crystal, system, theory, remark, relative energy with respect to the ferroelectric Pca2_1 film [meV per formula unit]
antipolar o-HfO2 (Pbca) with 12.5% Y cation substitution compensated by 3.12% vacancies on the O sublattice, "clamped to the polar phase's (001) plane at -2% biaxial strain, in its own lowest orientation, one quasi-random Hf28Y4O62 cell", DFT-LDA, not checked against measurements, -34.6